Simulation summary

| compound | space group | functional | result |
|---|---|---|---|
| CrIr<sub>2</sub>O<sub>12</sub>V<sub>3</sub> | No. 44 | r2SCAN+U | density 5.97 g/cm^3; ΔE vs. competing phases 48 meV per atom |
| Ge<sub>2</sub>Te<sub>3</sub> | No. 148 | r2SCAN+rVV10 | density 5.22 g/cm^3; ΔE vs. competing phases 28 meV per atom; cohesive energy 3.15 eV/atom |
| InIrNa<sub>2</sub>S<sub>4</sub> | No. 166 | r²SCAN | density 5.21 g/cm^3; ΔE vs. competing phases 18 meV per atom; cohesive energy 3.90 eV/atom |
| Ba<sub>4</sub>Bi<sub>3</sub>HgO<sub>12</sub> | No. 88 | r2SCAN+rVV10 | density 8.21 g/cm^3; ΔE vs. competing phases -31 meV per atom; cohesive energy 4.53 eV/atom |